Computed values

EAM (force field) gives WPd7 [I4/mmm] a C44 of 66.92 GPa, a ν_VRH of 0.397, a longitudinal sound velocity v_l (polycrystalline) of 4.220 km/s, a transverse elastic wave velocity in the polycrystal of 1.745 km/s and an elastic-constant Debye temperature T_D of 237.1 K.
hybrid DFT (HSE06) predicts that SrCuSb [P63/mmc] has an atomic volume of 26.3 A^3/atom.
rev-vdW-DF2 gives FePtSi [P63/mmc] a net magnetization of 0.79 μB per atom.
HSE06+D3(BJ) predicts that C22H18N2O2S4 [P21/c] has a lowest zone-center optical phonon frequency (negative if imaginary) of 23.99 cm-1.
rigid-ion Morse (force field) gives SrAl2ZrO6 [P4/mmm] an atomic volume of 10.2 A^3/atom.
DFT (PBEsol) gives Cd2SSe [P3m1] a computed bandgap energy of 0.62 eV.
SevenNet-l3i5 (machine-learned potential) gives Ga7AlP4As4 [R3m] (remark: without LO-TO splitting) a highest Γ-point phonon frequency of 418 cm-1.
hybrid DFT (HSE06) gives SrRu2Ga5 [Immm] a bulk modulus B_0 of 75 GPa.